Computed values

crystal  symmetry  case  method  adsorption energy of whole CH4 by a learned potential, which relaxed the structures [eV]
ThRhP  P63/mmc  (10-12) surface  PET-MAD  -0.32